Crystal, Symmetry, System, Method, N(E) within ~0.4 eV of E_F [states/eV per atom], Spin polarization P close to the Fermi level [%], Total spin moment per cell [Bohr magnetons], Maximum atom-resolved spin moment [Bohr magnetons]
Fe3Te4, R-3, "S substituting for Te (3-fold site), 1 in 16", r2SCAN, 0.572, 5.44, 29, 2.731